Q: What does r²SCAN give for MgHgI$_2$ (P6$_3$/mmc)?
A: The ΔH$_f$ is -0.96 eV atom⁻¹.

Q: What does r²SCAN give for VGe$_3$S$_8$ (Immm) (remark: not the ground state; doubtful)?
A: The ΔH$_f$ is -0.28 eV atom⁻¹.

Task: estimate the RPA@r2SCAN result for IrPtCuAl (Pmmm).
Answer: ΔH$_f$ -0.53 eV atom⁻¹

Task: estimate the HSE06 result for BeCd$_3$HgTe$_5$ (P1).
Answer: ΔH$_f$ -0.50 eV atom⁻¹

Q: What does GGA-PBEsol give for LiCaAs (P$\bar{6}$m2)?
A: The ΔH$_f$ is -0.92 eV atom⁻¹.

Q: What does HSE06 give for TiV$_2$MoN$_4$ (P3m1)?
A: The ΔH$_f$ is -1.06 eV atom⁻¹.

Task: estimate the GGA-PBEsol result for Ta$_4$Cu$_3$AgAl$_4$ (P2/m).
Answer: ΔH$_f$ -0.21 eV atom⁻¹

Task: estimate the HSE06 result for BaY (P6$_3$/mmc) (remark: doubtful: it includes the strain energy of another functional's geometry).
Answer: ΔH$_f$ 0.34 eV atom⁻¹

Task: estimate the r²SCAN result for Zr$_4$ZnSnC$_2$ (P$\bar{6}$m2).
Answer: ΔH$_f$ -0.77 eV atom⁻¹

Task: estimate the HSE06 result for BaAu2BAs (I4mm).
Answer: ΔH$_f$ -0.24 eV atom⁻¹

Task: estimate the HSE06 result for Au$_2$AgAl (R$\bar{3}$m).
Answer: ΔH$_f$ -0.18 eV atom⁻¹

Task: estimate the r2SCAN+rVV10 result for chalcopyrite LiInTe$_2$ (remark: doubtful: it includes the strain energy of another functional's geometry).
Answer: ΔH$_f$ -0.75 eV atom⁻¹

Q: What does GGA-PBEsol give for TaMo$_2$C$_3$ (P$\bar{6}$m2)?
A: The ΔH$_f$ is -0.23 eV atom⁻¹.

Q: What does vdW-DF2 give for Be2Hg2STe3 (Pmm2)?
A: The ΔH$_f$ is -0.17 eV atom⁻¹.

Task: estimate the rev-vdW-DF2 result for CrFe2ScN (P4/mmm).
Answer: ΔH$_f$ -0.33 eV atom⁻¹

Q: What does GGA-PBEsol give for Na$_3$Tl$_2$Br$_5$ (C2/m)?
A: The ΔH$_f$ is -1.33 eV atom⁻¹.

Task: estimate the SCAN+rVV10 result for VNbRh$_6$ (P4/mmm) (remark: doubtful: it includes the strain energy of another functional's geometry).
Answer: ΔH$_f$ -0.52 eV atom⁻¹

Task: estimate the optB88-vdW result for Si$_5$C$_4$Ge (I$\bar{4}$) (remark: doubtful: it includes the strain energy of another functional's geometry).
Answer: ΔH$_f$ 0.02 eV atom⁻¹

Q: What does SevenNet-l3i5 (machine-learned potential) give for LaNiAl$_3$ (I$\bar{4}$m2)?
A: The ΔH$_f$ is -0.49 eV atom⁻¹.

Q: What does r²SCAN give for Ag$_2$GaBTe$_4$ (I$\bar{4}$)?
A: The ΔH$_f$ is -0.10 eV atom⁻¹.

Q: What does r²SCAN give for CsIrSe2 (P-3m1)?
A: The ΔH$_f$ is -0.72 eV atom⁻¹.

Task: estimate the GGA-PBEsol result for ScAgTe2 (P-3m1).
Answer: ΔH$_f$ -0.78 eV atom⁻¹

Q: What does HSE06 give for quaternary Heusler MnCoNiAl?
A: The ΔH$_f$ is -0.53 eV atom⁻¹.

Task: estimate the MS1 result for CaGaAlTe$_4$ (P4/nbm).
Answer: ΔH$_f$ -0.79 eV atom⁻¹